DFT results

Compound & Space group & Method & net magnetization [μB/atom] \\
\hline
SnTiMn$_2$ & Fm$\bar{3}$m & r²SCAN & 1.28 \\
InLi$_3$Cl$_6$ & Fmmm & r2SCAN+rVV10 & 0.00 \\
VMnF$_4$ & Cmmm & GGA-PBE & 0.33 \\
Fe$_2$Ba$_4$Te$_4$I$_5$ & I4/m & r2SCAN+rVV10 & 0.00 \\